First-principles data

CH10AlFN2O6P2 (Cmcm) by r²SCAN+rVV10 -> electron mass (along a) 0.55 m_e, electron mass (along c) 0.58 m_e, electron mass (along b) 0.59 m_e
As3H2NaO9 (P-1) by r2SCAN meta-GGA -> electron mass (at 18° from a) 0.48 m_e, electron mass (at 9° from b) 0.55 m_e, electron mass (at 10° from the normal to the ab plane) 0.66 m_e
AgBr6NaZn2 (C2/c) by r²SCAN+rVV10 -> electron mass (at 6° from the normal to the bc plane) 0.29 m_e, electron mass (across that direction) 0.33 m_e
LaO6U2 (P2_1) by r²SCAN+U -> electron mass (along b) 5.9 m_e, electron mass (along a) 8.1 m_e, electron mass (normal to the ab plane) 35 m_e
Cu2NbS4Tl (Ama2) by r2SCAN meta-GGA -> electron mass (along a) 0.99 m_e, electron mass (along b) 1.4 m_e, electron mass (along c) 2.3 m_e
FeO8RbSe2 (P321) by r²SCAN+U -> electron mass (in the ab plane) 28 m_e
AuH4Rb5 (C2/m) by r²SCAN+rVV10 -> electron mass (along b) 0.28 m_e, electron mass (at 19° from [101]) 0.71 m_e, electron mass (along [10−1]) 0.90 m_e
Cs4PrAc3O8 (R-3m) by r2SCAN meta-GGA -> electron mass (in the ab plane) 0.53 m_e, electron mass (along c) 0.70 m_e
Cl3Cs2Li (Cmcm) by r²SCAN+rVV10 -> electron mass (along c) 0.43 m_e, electron mass (along a) 0.45 m_e, electron mass (along b) 0.64 m_e
AlAs3Sr3 (Pnma) by r²SCAN+rVV10 -> electron mass (along b) 0.17 m_e, electron mass (along a) 0.76 m_e, electron mass (along c) 1.4 m_e
TlGdW2O8 (P-3m1) by r2SCAN meta-GGA -> electron mass (in the ab plane) 0.98 m_e, electron mass (along c) 29 m_e
Rb3InSb2 (Ibam) by r²SCAN+rVV10 -> electron mass (along a) 0.15 m_e, electron mass (along c) 0.17 m_e, electron mass (along b) 0.19 m_e
TlScGa2Br6 (R3) by r²SCAN+rVV10 -> electron mass (in the ab plane) 4.5 m_e, electron mass (along c) 1.6 m_e
FNTl (P2_1/c) by r²SCAN+rVV10 -> electron mass (along b) 1.1 m_e, electron mass (at 23° from the normal to the ab plane) 1.2 m_e, electron mass (at 10° from [10−1]) 3.5 m_e
Ca5Al2Sb6 (Pbam) by r²SCAN+rVV10 -> electron mass (along b) 0.25 m_e, electron mass (along c) 0.28 m_e, electron mass (along a) 4.1 m_e
As2O8Rb3Y (P-3m1) by r2SCAN meta-GGA -> electron mass (in the ab plane) 0.45 m_e, electron mass (along c) 0.49 m_e
F5NiRu (C2/c) by r²SCAN+U -> electron mass (along [101]) 2.7 m_e, electron mass (along [10−1]) 32 m_e
Sr2CaSnSe4 (P2/m) by r²SCAN+rVV10 -> electron mass (along b) 0.32 m_e, electron mass (at 5° from [101]) 0.38 m_e, electron mass (at 6° from [10−1]) 0.73 m_e
F8GaNaSn2 (P-1) by r2SCAN meta-GGA -> electron mass (at 4° from the normal to the ab plane) 0.41 m_e, electron mass (at 12° from a) 2.7 m_e, electron mass (at 8° from b) 4.0 m_e
AgBe2F6Rb (C2/c) by r2SCAN meta-GGA -> electron mass (normal to the ab plane) 0.71 m_e, electron mass (along b) 0.88 m_e, electron mass (along a) 0.93 m_e
Lu4Zr3O12 (P1) by r2SCAN meta-GGA -> electron mass (at 14° from a) 3.1 m_e, electron mass (at 25° from the normal to the ab plane) 5.1 m_e, electron mass (at 34° from b) 6.2 m_e
CsFPbSe (R-3m) by r²SCAN+rVV10 -> electron mass (in the ab plane) 0.81 m_e
C14H34B18CoOS4 (P1) by r²SCAN+rVV10 -> electron mass (along a) 1.8 m_e
BaMn2O4(O2)2 (Fddd) by r2SCAN meta-GGA -> electron mass (along a) 3.4 m_e, electron mass (along c) 13 m_e, electron mass (along b) 14 m_e
BCdF4I (C2/m) by r²SCAN+rVV10 -> electron mass (at 9° from c) 0.45 m_e, electron mass (at 9° from the normal to the bc plane) 0.65 m_e, electron mass (along b) 0.75 m_e
KBaNpO4 (I4mm) by r2SCAN meta-GGA -> electron mass (in the ab plane) 2.4 m_e
Sr2PN3 (Cmcm) by r2SCAN meta-GGA -> electron mass (along a) 0.48 m_e, electron mass (along b) 0.94 m_e, electron mass (along c) 1.1 m_e
ZnFeSnO4 (Imma) by r²SCAN+U -> electron mass (along c) 0.28 m_e, electron mass (along b) 0.29 m_e, electron mass (along a) 0.29 m_e
CsRbGeTeS2 (C2/m) by r²SCAN+rVV10 -> electron mass (at 9° from the normal to the bc plane) 0.80 m_e, electron mass (along b) 1.9 m_e, electron mass (at 9° from c) 3.7 m_e
RbGdHgS3 (Cmcm) by r²SCAN+rVV10 -> electron mass (along c) 0.31 m_e, electron mass (along a) 0.32 m_e, electron mass (along b) 0.56 m_e
Cr2F2Li3O8P2 (P-1) by r²SCAN+U -> electron mass (at 3° from a) 2.0 m_e, electron mass (at 16° from [111]) 18 m_e
γ-eucryptite (AlLiO4Si) by r2SCAN meta-GGA -> electron mass (along b) 0.49 m_e, electron mass (at 2° from the normal to the ab plane) 0.50 m_e, electron mass (at 2° from a) 0.52 m_e